Simulation summary

Task: estimate the r2SCAN+rVV10 result for Sc(0001)/matlockite-type LaOBr(001).
Answer: vertical distance across the interface 2.23 Å

Q: What does r2SCAN+rVV10 give for Sr3GeO(010) with a W2C(111) overlayer?
A: The d_min (film–substrate) is 1.89 Å.

Task: estimate the DFT (r2SCAN) result for HoPd5Al2 (I4/mmm, tetragonal).
Answer: shear elastic modulus 66 GPa and Young's modulus (Y) 174 GPa

Task: estimate the r2SCAN+rVV10 result for Zn2SnO4(010) [spinel (110)] with an YGe(010) overlayer (remark: this method failed a lab check: work of separation).
Answer: separation work 3.42 J m-2

Task: estimate the r2SCAN+rVV10 result for La3TaO7(100) with a Cu(100) overlayer.
Answer: d_min (film–substrate) 1.90 Å and interface dipole barrier 2.69 eV

Task: estimate the r2SCAN+rVV10 with HSE06 band edges result for the Au(111)–PtSe2 monolayer interface (remark: this method failed a lab check: a barrier's change between two contacts, against spectra).
Answer: n-type barrier height 0.780 eV and p-type barrier height 0.961 eV

Task: estimate the r2SCAN+rVV10 result for Pmmn Cu3Al(100) on Fm-3m PtSn2(111).
Answer: separation work 1.72 J m-2, d_min (film–substrate) 2.62 Å and work function difference (film minus the substrate) 0.554 eV

Q: What does r2SCAN+rVV10 give for ZnO(0001)A with a ZrS2(0001) overlayer?
A: The separation work is 1.40 J m-2, the d_min (film–substrate) is 1.81 Å and the interface dipole barrier is 0.586 eV.

Task: estimate the r2SCAN+rVV10 result for Pbca ZnAs(010) on Fd-3m Si(110).
Answer: separation work 2.05 J m-2, d_min (film–substrate) 2.32 Å and interface dipole barrier -0.639 eV

Task: estimate the r2SCAN+rVV10 result for Mo(110) on YF3(111) (β-YF3 structure) (remark: this method failed a lab check: a work of adhesion's change between two substrates).
Answer: ideal work of separation (W_sep) 0.850 J m-2, work of adhesion (limited to the metal's work of cohesion) 0.853 J m-2 and equilibrium contact angle 138 °

Task: estimate the r2SCAN+rVV10 with HSE06 band edges result for a K2O(111)/GaSe(0001) (P63/mmc) stack.
Answer: valence band offset ΔEv (positive if lower in the substrate) 0.977 eV and conduction band offset ΔEc (positive if lower in the substrate) 2.40 eV

Task: estimate the r2SCAN+rVV10 with HSE06 band edges result for an YbHg(110)/Sc2S3(001) Schottky contact (remark: this method failed a lab check: a barrier's change between two metals on one substrate).
Answer: n-type barrier height 0.209 eV and p-type barrier height 1.72 eV

Task: estimate the r2SCAN+rVV10 with HSE06 band edges result for Fm-3m ThN(100) on P-43n Ag3PO4(100) (remark: this method failed a lab check: a barrier's change between two metals on one substrate).
Answer: n-type barrier height 0.116 eV and p-type barrier height 1.65 eV

Task: estimate the DFT (r2SCAN) result for Sc2MgGa2 (P4/mbm).
Answer: bulk modulus 76 GPa

Task: estimate the r2SCAN+rVV10 result for CuInSe2(110) with an InGaAs2(112) [zincblende (110)] overlayer, fit 2.
Answer: separation work 1.25 J m-2, d_min (film–substrate) 2.34 Å and interface dipole barrier -0.180 eV

Task: estimate the r2SCAN+rVV10 with HSE06 band edges result for an AlSb(110)/GeSe(001) stack.
Answer: valence band offset ΔEv (positive if lower in the substrate) 0.0235 eV and conduction band offset ΔEc (positive if lower in the substrate) 0.246 eV

Task: estimate the r2SCAN+rVV10 with HSE06 band edges result for a RbSmO2(0001)/BaB2Se6(001) stack (remark: 4f levels left out).
Answer: valence band offset ΔEv (positive if lower in the substrate) 1.60 eV and conduction band offset ΔEc (positive if lower in the substrate) 3.90 eV

Task: estimate the r2SCAN+rVV10 result for ZnSe(111)A with a Ti2AlN(0001) overlayer (remark: this method failed a lab check: work of separation).
Answer: separation work 2.42 J m-2

Task: estimate the HSE06 + spin-orbit coupling result for the SiGe (Ge content 31.25%)–SiGe (Ge content 53.125%) heterointerface, (110) orientation, at the in-plane lattice constant of Ge.
Answer: conduction band offset ΔEc (positive if lower in the first layer) 0.151 eV, valence band offset ΔEv (positive if lower in the second layer) -0.107 eV, theoretical band gap Eg of the first layer 0.853 eV and theoretical band gap Eg of the second layer 0.897 eV

Q: What does r2SCAN+rVV10 give for TiO2(110) (P42/mnm) with a BiOBr(001) overlayer, fit 2?
A: The separation work is 0.243 J m-2, the d_min (film–substrate) is 2.98 Å and the interface dipole barrier is 0.0713 eV.

Q: What does r2SCAN+rVV10 with HSE06 band edges give for the Mo0.5W0.5Se2/WS2 vdW heterojunction?
A: The conduction band offset ΔEc (positive if lower in the bottom layer) is 0.114 eV.

Q: What does r2SCAN+rVV10 give for Si(110) with a MgAl2O4(110) overlayer?
A: The separation work is 1.62 J m-2, the d_min (film–substrate) is 1.73 Å and the interface dipole barrier is -1.63 eV.

Q: What does r2SCAN+rVV10 give for tetragonal PbTiO3(100) with a TmTl(110) overlayer?
A: The d_min (film–substrate) is 2.23 Å and the interface dipole barrier is 0.479 eV.

Task: estimate the r2SCAN+rVV10 with HSE06 band edges result for a BeS(110)/ZnV2O6(201) stack.
Answer: valence band offset ΔEv (positive if lower in the substrate) 1.21 eV and conduction band offset ΔEc (positive if lower in the substrate) 1.71 eV